First-principles data

According to r2SCAN+D3(BJ), a two-dimensional crystal of TaHfSe2Te2 (P2/m, #10) (1 layer) has an avg. NN distance rNN of 2.684 Å, a thickness between the outermost atoms of 3.679 Å, a lattice parameter along the a axis of 3.703 Å and a unit cell dimension b of 6.458 Å.
At the r²SCAN level, the (110) surface of HfZrAg (P4/mmm) (4.5 Å film) shows an avg. NN distance rNN of 2.874 Å, a film thickness t from the outermost nuclear positions of 2.954 Å and a minimum interatomic distance of 2.857 Å.
According to r²SCAN, a (100) slab of Ni4CaSb2 (P4_2/mnm, #136) (3.8 Å film) has an avg. NN distance rNN of 2.464 Å, a film thickness t from the outermost nuclear positions of 3.475 Å and a minimum interatomic distance of 2.242 Å.
At the PBEsol level, a (001) film of CaTiF6 (about 8 Å thick, with Cl for the outermost F) shows an avg. NN distance rNN of 1.971 Å, a thickness between the outermost atoms of 8.956 Å and a nearest-neighbour distance from a substitution site to the rest of the slab of 2.223 Å.
At the r²SCAN level, the (010) surface of SrRhBi (P21/m) (6.8 Å film) shows an avg. NN distance rNN of 2.762 Å, a film thickness t from the outermost nuclear positions of 4.600 Å and a minimum interatomic distance of 2.623 Å.
At the PBEsol level, a (110)-cut slab of MoWNb2 (about 9 Å thick, with Ta for the outermost Mo) shows an avg. NN distance rNN of 2.725 Å, a thickness between the outermost atoms of 6.820 Å and a nearest-neighbour distance from a substitution site to the rest of the slab of 2.793 Å.
At the HSE06 level, the (010) surface of MgCdS2 (Pmmn) (15.9 Å film) shows an avg. NN distance rNN of 2.608 Å, a film thickness t from the outermost nuclear positions of 13.48 Å and a minimum interatomic distance of 2.500 Å.
According to PBEsol, a (100) film of MoAl (about 8 Å thick, with Si for the outermost Al) has an avg. NN distance rNN of 2.579 Å, a thickness between the outermost atoms of 6.009 Å and a nearest-neighbour distance from a substitution site to the rest of the slab of 2.568 Å.
At the r²SCAN level, the (100) surface of SrAg5Se4 (Immm) (4.2 Å film) shows an avg. NN distance rNN of 2.605 Å, a film thickness t from the outermost nuclear positions of 3.282 Å and a minimum interatomic distance of 2.447 Å.
At the r²SCAN level, the (0001) surface of Fe7Co2 (P-3m1) (14.6 Å film) shows an avg. NN distance rNN of 2.397 Å, a film thickness t from the outermost nuclear positions of 13.74 Å and a minimum interatomic distance of 2.342 Å.
At the r²SCAN level, the (100) surface of InGaNSb (Pmn21) (11.5 Å film) shows an avg. NN distance rNN of 2.147 Å, a film thickness t from the outermost nuclear positions of 11.08 Å and a minimum interatomic distance of 1.840 Å.
According to r²SCAN, a (010) slab of In5Au3Sb (Imm2, #44) (13.9 Å film) has an avg. NN distance rNN of 2.840 Å, a film thickness t from the outermost nuclear positions of 12.29 Å and a minimum interatomic distance of 2.781 Å.